First-principles data

## Bi$_{6}$TeO$_{12}$ (R-3), neutral Te vacancy, Te-rich limit
r2SCAN results
change of net moment: 0.0 μB

## BeZnGe2As4 (I-4), neutral Ge vacancy, site 2d at 0 0.5 0.75, Ge-rich
r2SCAN results
remark: ends as As on Ge's site beside a vacancy of As
change of net moment: 0.0 μB

## Nb$_{2}$CaO$_{6}$ (Pbcn), neutral Ca vacancy, Ca-rich limit
r2SCAN results
change of net moment: 0.0 μB

## baddeleyite-type HfO$_{2}$, neutral Hf vacancy, Hf-rich limit
r2SCAN results
change of net moment: 0.0 μB